Computed values

Q: What does rev-vdW-DF2 give for WHfS4 (space group P3m1) (on the lattice of WHfSe4)?
A: The density of states within about 0.2 eV of the Fermi level is 0.304 states/eV per atom.

Q: What does GGA-PBEsol give for D03 Fe₃Ni?
A: The density of states within about 0.2 eV of the Fermi level is 1.201 states/eV per atom, the mean Fermi velocity is 2.048 10⁵ m/s, the spin polarisation near the Fermi level is -63.10 % and the largest spin moment on one atom is 2.633 μB.

Task: estimate the RPBE result for cubic ordered Mg₀.₅Cd₀.₅Ag (space group Fm3̄m).
Answer: density of states within about 0.2 eV of the Fermi level 0.280 states/eV per atom and mean Fermi velocity 13.41 10⁵ m/s

Q: What does DFT-LDA give for cubic cobalt chromium silicide Co₂CrSi (space group Fm3̄m) (remark: doubtful)?
A: The density of states within about 0.2 eV of the Fermi level is 0.747 states/eV per atom, the mean Fermi velocity is 1.652 10⁵ m/s and the spin polarisation near the Fermi level is 55.37 %.